Calculated properties

Crystal, Space group, System, Method, Remark, H–Ga bond-stretching force constant (closest Ga atom among the neighbours of H and of its original site) [eV/Å²], H–Ga stretching force constant for the 2nd nearest Ga atom among the neighbors of H and of its initial site [eV/Å²], Spring constant for stretching between hydrogen and each of the 2 closest antimony atoms adjacent to it or to its initial position [eV/Å²], Longitudinal spring constant between hydrogen and its 3rd through 4th nearest gallium atoms among the neighbors of its relaxed and initial positions [eV/Å²]
zinc-blende GaSb, F4̄3m, "antimony-site hydrogen, charge -2, H relaxed off the site, like an interstitial beside a vacancy", HSE, "from a small supercell, whose images affect the defect strongly; rough, as an atom is too loosely held to be harmonic", 5.0, 4.3, 0.6, 0.0